Calculations on SrCa2Pd in Pnma with r²SCAN yield a per-atom electron population of the occupied Pd(4d) states of 9.7 and a band center ε_4d − E_F of occupied Pd states of -2.89 eV.